the reaction SiH3SiH2* → SiH3* + SiH2* on Co/Si-terminated CoSi2(110)
functional: RPBE//rev-vdW-DF2
remark: not checked against measurements; a bond is so stretched that an adsorbate may be little more than its pieces
reaction energy with each species adsorbed separately: -0.06 eV

fluorinated bixbyite In2O3(111), with 3.4 bridging F per nm², etch step *InF + HCl(g) → *InF-Cl + H (on 1 O) (HCl splitting its H-Cl bond), at a site with one In that starts bonded to O at 2.15, O at 2.16, O at 2.20, O at 2.25, O at 2.27 and F at 2.28 Å, 1.78 nm² cell
functional: HSE06-D3(BJ)//r²SCAN+rVV10
remark: not checked against measurements; other bonds change too; the product isn't quite the equation's
energy of reaction (infinitely separated reactants to product): -1.50 eV

otherwise clean Si(001)-2×1, with its top three layers of Ge, reaction Cl* + H* → HCl(g) (recombinative desorption) at the two atoms of one dimer (Ge-Cl and Ge-H), lateral cell area of 2.36 nm²
functional: rev-vdW-DF2//r²SCAN+rVV10
remark: not checked against measurements
ΔE_rxn (separated products): 1.53 eV
energy change of reaction up to the adsorbed products: 1.53 eV
desorption energy of the gas-phase product: 0.00 eV

carbon-depositing step CNH* → NH* + C* on the (10-15) face of ruthenium
functional: rev-vdW-DF2
remark: not checked against measurements
reaction energy with each species adsorbed separately: 0.03 eV

breakdown of CHOH already adsorbed on molybdenum (110) into CH* and OH*
functional: rev-vdW-DF2
remark: not checked against measurements
reaction energy with each species adsorbed separately: -2.20 eV

the reaction Mo(OH)Cl4* → MoOCl4* + H* on Si-terminated Mo3Si(110)
functional: optB88-vdW//rev-vdW-DF2
remark: this method puts whole depositions too far uphill
reaction energy with each species adsorbed separately: 0.00 eV

SiHBr3* → SiBr3* + H* on W(110)
functional: r²SCAN+rVV10//rev-vdW-DF2
remark: not checked against measurements
reaction energy with each species adsorbed separately: -2.35 eV

surface step CH2CHCH2O* + O* → CHCHCH2O* + OH* on the (0001) face of cobalt
functional: r²SCAN+rVV10//rev-vdW-DF2
remark: not checked against measurements
reaction energy with each species adsorbed separately: 0.36 eV

reaction Ti(N(CH3)2)2(NH)* → Ti(N(CH3)2)2* + NH* on N/Ti-terminated TiN(100)
functional: RPBE//rev-vdW-DF2
remark: this method puts whole depositions too far uphill
reaction energy with each species adsorbed separately: 1.79 eV

CHCHO* → C2H2* + O* on Ir(111)
functional: RPBE//rev-vdW-DF2
remark: not checked against measurements
reaction energy with each species adsorbed separately: 0.06 eV

methylated a-SiO2 (SiOCH model) with 2.8 Si-CH3 and 1.4 OH per nm², reaction OctSH → C8H17S* + H* (by S-H scission, opening one of the surface's Si-O bonds; OctSH = 1-octanethiol), slab cell with a surface area of 2.90 nm²
functional: ωB97M-V//r²SCAN+rVV10
remark: not checked against measurements; one patch of a glass that a learned potential made; the slab may have a lower form
reaction energy to the adsorbed products, relative to the separated reactants: -0.63 eV

OSG (SiCOH) with two methyl groups per three Si atoms (modeled as Si27C18O45H54), reaction Si-CH3 + HBr → Si-Br + CH4 of one molecule with one Si-CH3 bond, for one representative 1.85 Å Si–C bond, attacked Si coordinated by 3 O and 1 C, leaving C by 3 H and 1 Si, at 108°, 112° and 113° to the breaking bond
functional: PBE0-D3(BJ) on r²SCAN+rVV10 geometries
remark: the same calculation in r2SCAN+rVV10 missed its lab check on reaction energies; the glass is a bond-switching model
reaction energy (relative to the gas-phase molecule and pristine glass, by-product in the gas phase, negative if exothermic): -1.00 eV

elementary step MoO(NH)(OH)* → Mo(NH)(OH)* + O* on β-Mo2N(001) (Mo/N termination)
functional: RPBE//rev-vdW-DF2
remark: this method puts whole depositions too far uphill
reaction energy with each species adsorbed separately: 0.36 eV

clean Pt(111) surface, etch step HBr(g) → Br (on 3 Pt) + H (on 1 Pt) (HBr breaking its H-Br bond), A = 1.07 nm² per surface cell
functional: r²SCAN+rVV10
remark: not checked against measurements; its electronic state is in doubt
product energy with respect to the separated reactants: -1.81 eV

dissociation of Al(N(CH3)2)3Br* into Al(N(CH3)2)2Br* and N(CH3)2* on Al-terminated Al3Ti(110)
functional: RPBE//rev-vdW-DF2
remark: this method puts whole depositions too far uphill
reaction energy with each species adsorbed separately: -1.13 eV

amorphous Al2O3 with 7.2 OH per nm², reaction PH3 → PH2* + H*, 1.11 nm² cell
functional: optB88-vdW//r²SCAN+rVV10
remark: not checked against measurements; one patch of a glass that a learned potential made; the slab has a lower form
annealed-surface reaction energy, separated reactants to adsorbed products: 1.20 eV

splitting of surface-bound Ta(NH)Br4 into surface-bound TaBr4 and NH on the nitrogen-terminated (10-11) face of the epsilon phase of TaN
functional: optB88-vdW//rev-vdW-DF2
remark: this method puts whole depositions too far uphill
reaction energy with each species adsorbed separately: -0.52 eV

elementary step CH3NH* → CH2NH* + H* over the silicon-terminated (021) facet of C49-phase TiSi2 (axis convention a < c < b)
functional: optB88-vdW//rev-vdW-DF2
remark: not checked against measurements; the surface itself rearranges
reaction energy with each species adsorbed separately: 0.57 eV

the reaction CH3OH* → CH3O* + H* on Rh(111) precovered with 9.9 CO per nm², 1.01 nm² cell
functional: RPBE//rev-vdW-DF2
remark: not checked against measurements
reaction energy with each species adsorbed separately: 0.61 eV

elementary step CH3OH* + * → CH3O* + H* on tetragonal MoSi2(112) with Si termination
functional: r²SCAN+rVV10//rev-vdW-DF2
remark: not checked against measurements
reaction energy with each species adsorbed separately: -1.41 eV

the reaction SiCl2SiCl3* → SiCl3* + SiCl2* on Si-terminated PtSi(011) (axes b < a < c)
functional: RPBE//rev-vdW-DF2
remark: not checked against measurements
reaction energy with each species adsorbed separately: -0.35 eV

AlN(0001) surface terminated by NH2 on three quarters of the top Al and by NH3 on the remaining quarter, reaction N-H* + Mo(NtBu)2(NMe2)2 → N-Mo(NtBu)(NHtBu)(NMe2)2* (Mo(NtBu)2(NMe2)2 = bis(tert-butylimido)bis(dimethylamido)molybdenum), slab cell with a surface area of 1.00 nm²
functional: rev-vdW-DF2//r²SCAN+rVV10
remark: not checked against measurements; the polar slab has an unscreened field
annealed-surface reaction energy, separated reactants to adsorbed products: 0.80 eV

the reaction CH3NCH* → CH3N* + CH* on Al-terminated RuAl(100)
functional: optB88-vdW//rev-vdW-DF2
remark: not checked against measurements
reaction energy with each species adsorbed separately: 0.68 eV

AlH2I(ads) → AlHI(ads) + H(ads) on RhAl(110) with mixed Al/Rh termination
functional: r²SCAN+rVV10//rev-vdW-DF2
remark: this method puts whole depositions too far uphill; a bond is so stretched that an adsorbate may be little more than its pieces
reaction energy with each species adsorbed separately: -0.16 eV